r²SCAN+U predicts that inverse weberite MnFeF$_5$·2H$_2$O has an energy above hull of 0.0 meV/atom and a density of 2.92 g/cm³.